Simulation summary

Crystal  Space group  Case  Functional  Result
TiTe2  -  atomically thin sheet  r²SCAN  vacuum work function 4.86 eV
CsCu2I3  Cmcm  +1.5% biaxial strain in the (010) plane  PBE  theoretical energy band gap 2.00 eV